DFT results

rock-salt ZrN in Fm-3m, on the r2SCAN structure by RPA -> binding energy per atom relative to free atoms 7.20 eV per atom; vs experimental value: cohesive energy 7.51 eV per atom (cubic, atomization energy from thermochemical data at 298 K)